Computed values

Zr2GaSn (P21/m, No. 11) by r²SCAN (remark: metallic, and in good metals electrons carry most of the heat) → Pugh's ratio B/G 1.87, speed of longitudinal sound waves 5.15 km s⁻¹, transverse speed of sound 2.88 km s⁻¹, average elastic wave velocity vm 3.20 km s⁻¹, Debye temperature θD 345 K, minimum phonon thermal conductivity 0.80 W m-1 K-1